DFT results

Hf4SeS (P-6m2)
functional: SOGGA
energy of formation: -1.00 eV per atom

CsIrO2 (R-3m)
functional: RPA@r2SCAN
energy of formation: -0.97 eV per atom

YPt2Ga3 (P6/mmm)
functional: PET-MAD-S 1.6 (machine-learned potential)
energy of formation: -0.88 eV per atom

chalcopyrite magnesium germanium arsenide
functional: HSE06
energy of formation: -0.36 eV per atom

ZrCu4Ga (F-43m)
functional: SOGGA
energy of formation: -0.17 eV per atom

Mg3Pd4In2 (P-3m1)
functional: PET-MAD-S 1.6 (machine-learned potential)
energy of formation: -0.63 eV per atom

Bi4SSeTe4 (Pm)
functional: rev-vdW-DF2
remark: doubtful: it includes the strain energy of another functional's geometry
energy of formation: -0.27 eV per atom

ZrCuGa2 (P4/nmm)
functional: LDA
energy of formation: -0.41 eV per atom

SrLaCu (Cmcm)
functional: PBEsol
energy of formation: -0.04 eV per atom

TiW (Pmm2)
functional: HSE06
remark: doubtful: it includes the strain energy of another functional's geometry
energy of formation: 0.09 eV per atom

MgYNi2Bi2 (P-3m1)
functional: PBEsol
energy of formation: -0.34 eV per atom

Lu2ScInO (P4/mmm)
functional: r²SCAN
energy of formation: -1.51 eV per atom

Fr2Na3ICl4 (Cm)
functional: r²SCAN
energy of formation: -1.99 eV per atom

Zr2TiCu2In3 (Amm2)
functional: PBEsol
energy of formation: -0.25 eV per atom

SrLi2GeS2Se2 (C2)
functional: PBEsol
energy of formation: -1.21 eV per atom

MgAgAuGeS4 (I-4)
functional: r²SCAN
energy of formation: -0.58 eV per atom

SrAuZn2Ge (I4mm)
functional: AM05
energy of formation: -0.46 eV per atom

YCuMo2O8 (P-1)
functional: SOGGA
energy of formation: -2.15 eV per atom

Al2SnSi3O11 (P1)
functional: r2SCAN+D3(BJ)
energy of formation: -2.79 eV per atom

InGa3N3As (Cm)
functional: r²SCAN
energy of formation: -0.14 eV per atom

Co2AlSi2 (P-3m1)
functional: LDA
energy of formation: -0.65 eV per atom

I8Br3Cl (P1)
functional: PET-OMAD-S+D3(BJ) (machine-learned potential)
energy of formation: -0.50 eV per atom

LiO8 (F222)
functional: LDA
energy of formation: -0.63 eV per atom

BeCuAlSe3 (Cm)
functional: PBEsol
energy of formation: -0.65 eV per atom